Simulation summary

LDA run on W₂ReMo₂S₆Se₄ [Cm] finished: theoretical electronic band gap = 0.00 eV
PBEsol+DMFT run on Ir2Co [C2/m], (100) surface, 14.0 Å film finished: theoretical electronic band gap = 0.00 eV